Computed values

CCo3CuLa in P6/mmm, #191 was studied in HSE06, where its N(E) within ~0.4 eV of EF equals 0.347 states/eV per atom.
Ni_Li in LiSO3F (lithium fluorosulfonate) in C2/m, #12 (sublattice concentration 1/8) was studied in r2SCAN+rVV10, where its a equals 8.634 Å, its cell length b equals 7.486 Å, its c equals 4.643 Å, its mean distance between the dopant and its 4 nearest neighbours equals 2.033 Å and its atomic volume change ΔΩ/Ω0 equals 2.446 %.
Within WC, the (101) surface of Rh5Cu in P4/mmm (10.4 Å film) (remark: doubtful: it includes the strain energy of another functional's geometry) is found to have a surface energy γ of 2.6 J m-2.
Within LDA, the (1 0 0) surface plane of AlBCu2S4 in I-4, #82 (10.1 Å slab) is found to have a conduction band minimum below the vacuum level of 4.9 eV.
Si_Sb in Mo5Sb4 in I4/m, #87 (sublattice concentration 1/12) was studied in HSE06 (remark: doubtful: it includes the strain energy of another functional's geometry), where its substitutional energy equals -0.5 eV.
As measured, bulk HfOsAs (C22 (Fe2P type), P-62m) has a band gap of 0 eV (a metal, no gap). The (10-10) surface of HfOsAs in P-62m (22.5 Å film) was studied in GGA-PBEsol, where its theoretical bandgap equals 0.0 eV.
Within r²SCAN, In_Pd in Ge2MgPdSr in I-4m2, #119 (sublattice concentration 1/5) is found to have a N(E) within ~0.4 eV of EF of 0.260 states/eV per atom.
IrNiSe4 in C2/m, #12 was studied in rev-vdW-DF2 (remark: doubtful: it includes the strain energy of another functional's geometry), where its ΔHf equals -0.3 eV/atom.
Hf2N3Y in C2/m, #12 was studied in r²SCAN, where its N(E) within ~0.4 eV of EF equals 0.239 states/eV per atom.
Within r²SCAN, Co8InMn4Zn3 in Pm-3m, #221 (remark: doubtful) is found to have an atomic volume of 12 Å³/atom.
The (11-20) surface plane of FGeSr in R-3m, #166 (6.1 Å slab) was studied in r²SCAN, where its surface energy γ equals 0.7 J m-2.
Within r²SCAN, Co_Ni in InNiO3 in R3c, #161 (sublattice concentration 1/8) (remark: doubtful: it includes the strain energy of another functional's geometry) is found to have a substitutional energy of -0.2 eV.
Within WC, the (10-10) surface plane of H6HfK2 in P-62m, #189 (16.3 Å slab) is found to have a conduction band minimum below the vacuum level of 0.7 eV.
Va_Se (q = 0) (6-fold site) in In6S2Se3 in C2/m, #12 (33-atom supercell, referenced to the pure elements) was studied in GGA-PBEsol, where its formation enthalpy equals 1.8 eV.
A (0001) thin film of Au4Nb (≈12-Å-thick layer, film plane {111} in the underlying cubic frame, outermost Au exchanged for Hg) was studied in PBEsol+DMFT, where its theoretical bandgap equals 0.0 eV.
Within GGA-PBEsol, CsHg2TlTe2Se2 in C2 is found to have an atomic volume of 37 Å³/atom.
Within GGA-PBEsol, the (1 1 0) surface plane of BaIn3Sr2 in P4/mmm, #123 (8.6 Å slab) is found to have a surface energy γ of 0.6 J m-2.
Within HSE06, Bi2La3Te in Immm, #71 is found to have a theoretical bandgap of 0.0 eV.
In the lab, bulk Al2Se3 (wurtzite, P63mc) shows a band gap of 3.1 eV (298 K). Within HSE06+D3(BJ), a sheet of Al2Se3 in P3m1 (1 layer) is found to have a theoretical bandgap of 2.2 eV.
Within r²SCAN, the (11-20) surface of BaPdAgZn in R3m (11.2 Å film) is found to have a mean distance to the closest neighbouring atom of 2.763 Å, a height difference between the highest and lowest nuclei in the film of 9.501 Å and a closest atom–atom distance of 2.517 Å.
Within HSE12s, the (10-10) surface plane of Cu2Pt in P-3m1, #164 (4.6 Å slab) is found to have a N(E) within ~0.2 eV of EF of 0.395 states/eV per atom.
Within HSE06, Ga_Zn (site 1 of 2) in CdHg2Se5Zn2 in Cm, #8 (sublattice concentration 1/6) is found to have a theoretical largest gap near EF of 0.382 eV and a theoretical E_LUMO − E_HOMO of 0.000 eV.
Within PBEsol+DMFT, Al8FeMn7 in Fd-3m, #227 (large pair separation) is found to have a max. long-lived d moment (PM state) of 2.381 Bohr magnetons and a largest instantaneous d-shell magnetic moment of 2.812 Bohr magnetons.
When BAs (F-43m) is measured, the refractive index is 3.04 (zincblende, at 908 nm). cubic boron arsenide was studied in r²SCAN, where its strong optical absorption onset E_onset at 10 μm⁻¹ equals 3.502 eV, its optical reflectivity at a wavelength of 589 nm equals 28.08 %, its optical constant n at 589 nm equals 3.255, its 589 nm extinction coefficient equals 0.000, its optical constant n at 193 nm equals 2.349 and its 193 nm extinction coefficient equals 3.718.
The (1 0 0) surface plane of IrRuSi2Sr in I-4m2, #119 (12.5 Å slab) was studied in HSEsol, where its electron work function equals 4.0 eV.
In the lab, Nb2SnC (P63/mmc) shows a band gap of 0 eV (a metal, no gap). Within r²SCAN, Nb2SnC (niobium tin carbide) in Cmcm, #63 is found to have a theoretical bandgap of 0.0 eV.
Within HSE06, Va_N (q = 0) (next to 3 Hf and 3 Zr) in HfN4TiZr2 in P3m1, #156 (32 atoms per supercell) is found to have a N(E) within ~0.4 eV of EF of 0.271 states/eV per atom.
Within LDA, P_S (site 5 of 6) in Cd3HgS6Zn2 in P3m1, #156 (sublattice concentration 1/18) (remark: doubtful) is found to have a total magnetic moment per cell of 0.308 Bohr magnetons and a largest atomic spin magnetic moment of 0.033 Bohr magnetons.
The (101) surface of VIr2 in I41/amd (11.2 Å film) was studied in vdW-DF2, where its N(E) within ~0.2 eV of EF equals 0.998 states/eV per atom, its spin polarization P close to the Fermi level equals 0.88 % and its largest atomic spin magnetic moment equals 0.079 Bohr magnetons.
Within HSE06, C substituting for Zn in Zn2SiO4 in I-42d (1 in 8) is found to have a c of 6.155 Å, a mean distance between the dopant and its 4 nearest neighbours of 2.000 Å and an atomic volume change ΔΩ/Ω0 of -0.026 %.
Within GGA-PBEsol, Al2Co3Ni2Ti3 in C2/m, #12 is found to have a ΔHf of -0.5 eV/atom.
Within r²SCAN, the (1 0 0) surface plane of Ag9Cu in C2/m, #12 (9.9 Å slab) is found to have a N(E) within ~0.2 eV of EF of 0.242 states/eV per atom.